Simulation summary

Sb2TeSe2 in No. 166; r²SCAN with spin–orbit coupling (remark: The undoped crystal's own electrons and holes change the coefficient by 10 μV/K or more up to 10¹⁹ per cm³ at 600 K and up to 10²⁰ at 900 K, and the second set's often at heavier doping and lower temperature too. Those values, of which some even have their sign reversed, hang on the gap, and on giving electrons and holes the same relaxation time. r2SCAN usually makes a gap too narrow. HSE06 gives these bands a gap of 0.50 eV); a-axis electrical conductivity per relaxation time σ/τ of the undoped material at 600 K 0.23 ×10¹⁸ per Ω m s; a-axis electrical conductivity per relaxation time σ/τ of the undoped material at 900 K 1.6 ×10¹⁸ per Ω m s; σcc/τ at zero doping and T = 300 K 0.00040 ×10¹⁸ per Ω m s; σcc/τ at zero doping and T = 600 K 0.086 ×10¹⁸ per Ω m s; σcc/τ at zero doping and T = 900 K 0.71 ×10¹⁸ per Ω m s
Hf2TiS6 in No. 12; r²SCAN with spin–orbit coupling (remark: The undoped crystal's own electrons and holes change the coefficient by 10 μV/K or more up to 10¹⁸ per cm³ at 600 K and up to 10¹⁹ at 900 K, and the second set's often at heavier doping and lower temperature too. Those values hang on the gap, and on giving electrons and holes the same relaxation time. r2SCAN usually makes a gap too narrow. HSE06 gives these bands a gap of 1.28 eV); intrinsic conductivity per unit relaxation time (σ/τ) at T = 300 K 8.2e-06 ×10¹⁸ per Ω m s
alpha-zirconium nitride iodide; HSE06 with spin–orbit coupling; intrinsic conductivity per unit relaxation time (σ/τ) at T = 900 K 2.3e-05 ×10¹⁸ per Ω m s
GeRuS in No. 31; r²SCAN with spin–orbit coupling (remark: The undoped crystal's own electrons and holes change the coefficient by 10 μV/K or more up to 10¹⁸ per cm³ at 600 K and up to 10¹⁹ at 900 K, and the second set's often at heavier doping and lower temperature too. Those values, of which some even have their sign reversed, hang on the gap, and on giving electrons and holes the same relaxation time. r2SCAN usually makes a gap too narrow); σcc/τ at zero doping and T = 300 K 3.9e-06 ×10¹⁸ per Ω m s
lead sulfide in No. 63; HSE06 with spin–orbit coupling; σb/τ (undoped, 600 K) 2.3e-05 ×10¹⁸ per Ω m s
Ag4TeO5 in No. 87; HSE06 with spin–orbit coupling; intrinsic conductivity per unit relaxation time (σ/τ) at T = 600 K 0.0027 ×10¹⁸ per Ω m s; intrinsic conductivity per unit relaxation time (σ/τ) at T = 900 K 0.080 ×10¹⁸ per Ω m s
TlLuTe2 in No. 166; r²SCAN with spin–orbit coupling (remark: The undoped crystal's own electrons and holes change the coefficient by 10 μV/K or more up to 10¹⁸ per cm³ at 900 K, and the second set's often at heavier doping and lower temperature too. Those values hang on the gap, and on giving electrons and holes the same relaxation time. r2SCAN usually makes a gap too narrow. HSE06 gives these bands a gap of 0.79 eV); intrinsic conductivity per unit relaxation time (σ/τ) at T = 300 K 1.6e-05 ×10¹⁸ per Ω m s
LaInS3 in No. 62; r²SCAN with spin–orbit coupling (remark: The undoped crystal's own electrons and holes change the coefficient by 10 μV/K or more up to 10¹⁸ per cm³ at 900 K, and the second set's often at heavier doping and lower temperature too. Those values hang on the gap, and on giving electrons and holes the same relaxation time. r2SCAN usually makes a gap too narrow. HSE06 gives these bands a gap of 1.79 eV); a-axis electrical conductivity per relaxation time σ/τ of the undoped material at 600 K 2.4e-05 ×10¹⁸ per Ω m s; σb/τ (undoped, 600 K) 5e-05 ×10¹⁸ per Ω m s; σcc/τ at zero doping and T = 600 K 1.2e-05 ×10¹⁸ per Ω m s
Ca2MgSb2 in No. 36; r²SCAN with spin–orbit coupling (remark: The undoped crystal's own electrons and holes change the coefficient by 10 μV/K or more up to 10¹⁸ per cm³ at 900 K, and the second set's often at heavier doping and lower temperature too. Those values hang on the gap, and on giving electrons and holes the same relaxation time. r2SCAN usually makes a gap too narrow. HSE06 gives these bands a gap of 0.85 eV); a-axis electrical conductivity per relaxation time σ/τ of the undoped material at 300 K 2.3e-06 ×10¹⁸ per Ω m s; σb/τ (undoped, 300 K) 8.8e-07 ×10¹⁸ per Ω m s; σcc/τ at zero doping and T = 300 K 1.7e-06 ×10¹⁸ per Ω m s
orthorhombic vanadium pentoxide in No. 59; r²SCAN with spin–orbit coupling; intrinsic conductivity per unit relaxation time (σ/τ) at T = 900 K 3.6e-05 ×10¹⁸ per Ω m s
GeAsSe in No. 12; HSE06 with spin–orbit coupling; undoped electrical conductivity over relaxation time along the best-conducting direction at 600 K 0.00084 ×10¹⁸ per Ω m s; undoped electrical conductivity over relaxation time along the best-conducting direction at 900 K 0.048 ×10¹⁸ per Ω m s; second-largest principal value of intrinsic σ/τ at 600 K 0.00032 ×10¹⁸ per Ω m s; second-largest principal value of intrinsic σ/τ at 900 K 0.019 ×10¹⁸ per Ω m s; relaxation-time-normalized conductivity at 600 K (undoped, third-highest principal value) 8.7e-05 ×10¹⁸ per Ω m s; relaxation-time-normalized conductivity at 900 K (undoped, third-highest principal value) 0.0046 ×10¹⁸ per Ω m s
BiGa2S4 in No. 126; r²SCAN with spin–orbit coupling; intrinsic conductivity per unit relaxation time (σ/τ) at T = 900 K 2.4e-05 ×10¹⁸ per Ω m s
LaI3 in Cmcm; r²SCAN with spin–orbit coupling; intrinsic conductivity per unit relaxation time (σ/τ) at T = 900 K 2.7e-05 ×10¹⁸ per Ω m s
BaIn2As2 in No. 10; HSE06 with spin–orbit coupling; relaxation-time-normalized conductivity at 300 K (undoped, third-highest principal value) 9.4e-07 ×10¹⁸ per Ω m s
Bi6GeTe10 in No. 166; HSE06 with spin–orbit coupling; σcc/τ at zero doping and T = 300 K 0.032 ×10¹⁸ per Ω m s; σcc/τ at zero doping and T = 600 K 0.28 ×10¹⁸ per Ω m s
SbTe in No. 164; r²SCAN with spin–orbit coupling (remark: The undoped crystal's own electrons and holes change the coefficient by 10 μV/K or more up to 10¹⁹ per cm³ at 300 K, up to 10²⁰ at 600 K and up to 10²⁰ at 900 K, and the second set's often at heavier doping and lower temperature too. Those values hang on the overlap, and on giving electrons and holes the same relaxation time. r2SCAN can close a real gap. HSE06 gives these bands no gap); σcc/τ at zero doping and T = 300 K 2.6 ×10¹⁸ per Ω m s; σcc/τ at zero doping and T = 600 K 3.1 ×10¹⁸ per Ω m s; σcc/τ at zero doping and T = 900 K 4.8 ×10¹⁸ per Ω m s